Calculated properties

With DD-PBE0 on HSE06 geometries, we obtain for Au on Al's site in wurtzite AlN (P63mc) (charge -1, spin 1/2, about C3v symmetry, nucleus: N with 4 Al at 1.91 Å, 3.05 Å from the atom with the most spin) an a_iso(¹⁴N) of 10.0 MHz, a ¹⁴N anisotropic hyperfine constant b (A∥ = a + 2b) of 1.96 MHz, a ¹⁴N quadrupole coupling constant e²qQ/h of 0.21 MHz and a N↑ − N↓ in the atom's Voronoi cell of 0.040 electrons. With PBEsol on HSE06 geometries, we obtain for substitutional Mg on the Ga site adjacent to substitutional Li on the Ga site in gallium nitride (GaN) (charge -1, spin 1, about Cs symmetry, nucleus: N with 2 Ga at 1.92 Å, 1 Mg at 2.04 Å and 1 Li at 2.19 Å, with the most spin) an a_iso(¹⁴N) of 7.99 MHz, a ¹⁴N anisotropic hyperfine constant b (A∥ = a + 2b) of 12.2 MHz, a ¹⁴N quadrupole coupling constant e²qQ/h of 2.87 MHz and a N↑ − N↓ in the atom's Voronoi cell of 0.607 electrons. With PBEsol on HSE06 geometries, we obtain for substitutional Ti on the Si site adjacent to substitutional P on the Si site in β-silicon nitride (charge 0, spin 1/2, about C1 symmetry, nucleus: N with 3 Si at 1.74 to 1.76 Å, 3.16 Å from the atom with the most spin) an a_iso(¹⁴N) of 9.55 MHz, a ¹⁴N anisotropic hyperfine constant b (A∥ = a + 2b) of 0.69 MHz, a ¹⁴N quadrupole coupling constant e²qQ/h of -2.17 MHz and a N↑ − N↓ in the atom's Voronoi cell of 0.023 electrons. With HSE, we obtain for substitutional Mg on the B site adjacent to B on the N site in hexagonal boron nitride (at the measured lattice, charge 0, spin 1/2, about C1 symmetry, nucleus: N with 3 B at 1.45 to 1.47 Å, 2.52 Å from the atom with the most spin) an a_iso(¹⁴N) of -0.01 MHz, a ¹⁴N anisotropic hyperfine constant b (A∥ = a + 2b) of 1.11 MHz, a N↑ − N↓ in the atom's Voronoi cell of 0.019 electrons and a p-orbital spin population in the atom's PAW sphere of 0.011 electrons. Calculations on O on the N site adjacent to substitutional B on the Si site in sinoite (disilicon dinitride oxide) (charge +1, spin 1/2, about C1 symmetry, nucleus: N with 3 Si at 1.70 to 1.75 Å, 2.72 Å from the atom with the most spin) with DD-PBE0 on HSE06 geometries yield an a_iso(¹⁴N) of 5.21 MHz, a ¹⁴N anisotropic hyperfine constant b (A∥ = a + 2b) of 2.57 MHz, a ¹⁴N quadrupole coupling constant e²qQ/h of -2.05 MHz and a N↑ − N↓ in the atom's Voronoi cell of 0.044 electrons. With HSE, we obtain for substitutional N on the O site adjacent to substitutional N on the O site in HZO (HfZrO4) (Pc) (polar orthorhombic phase, Hf and Zr in alternate (001) planes, charge +3, spin 1/2, on the O site with 2 Hf and 1 Zr at a mean 2.11 Å and the O site with 2 Hf and 2 Zr at a mean 2.19 Å, about C1 symmetry, nucleus: N with 1 N at 1.17 Å, 1 Hf at 2.21 Å and 1 Zr at 2.26 Å, part of the defect, 1.17 Å from the atom with the most spin) an a_iso(¹⁴N) of -0.26 MHz, a ¹⁴N anisotropic hyperfine constant b (A∥ = a + 2b) of 18.7 MHz, a ¹⁴N quadrupole coupling constant e²qQ/h of 4.66 MHz, an asymmetry parameter η of 0.01, a N↑ − N↓ in the atom's Voronoi cell of 0.312 electrons and a s-projected spin magnetization within the atom's PAW sphere of 0.003 electrons.